Calculated properties

When Ti2TaNbAl11Hg in P4/mmm is calculated with BLYP, the density of states within about 0.4 eV of the Fermi level is 0.444 states/eV per atom. We ran r2SCAN+rVV10 on Cr-site vanadium in Cr$_2$Rh in Fd-3m (substituted fraction x = 1/16) and found that its density of states within about 0.4 eV of the Fermi level is 0.782 states/eV per atom.